Calculated properties

compound & symmetry & case & functional & result \\
\hline
trigonal TlSrRbCl6 & P312 & - & HSE06 & calculated minimum direct band gap 3.845 eV \\
CdHg2Zn2Se5 & I-4m2 & +1% biaxial strain in the (001) plane & PET-OMat-S (machine-learned potential) & volume per atom 27.8 Å³/atom \\